Simulation summary

Formula  Space group  Theory  Result
Sc<sub>3</sub>FeCo<sub>2</sub>  #123  DFT-r2SCAN  bare intraband plasma frequency ħω_p 4.66 eV; minimum principal-axis bare plasma energy ħω_p,min 4.31 eV; position of the lowest plasmon resonance 13.75 eV; solar absorptivity of the opaque material 49 %; visible transmittance T<sub>vis</sub> at a film thickness of 10 nm 28 %; spectral width of the indefinite-permittivity range 0.00 eV
Sc<sub>4</sub>PdPt<sub>2</sub>Zn  #166  DFT-r2SCAN  reflectance at a wavelength of 450 nm 24 %; reflectance at a wavelength of 550 nm 34 %; reflectance at a wavelength of 633 nm 51 %; reflectance at a wavelength of 650 nm 54 %
Ca<sub>2</sub>As<sub>3</sub>  #13  DFT-r2SCAN  formation enthalpy -1.04 eV atom⁻¹
Pd<sub>3</sub>AuB  #12  DFT-r2SCAN  electric field gradient V<sub>zz</sub> at B -0.58 ×10²¹ V/m²; (V<sub>xx</sub> − V<sub>yy</sub>)/V<sub>zz</sub> at the B site 0.09; magnitude of e²qQ/h at the B site 0.573 MHz; highest nuclear quadrupole resonance frequency of boron 0.287 MHz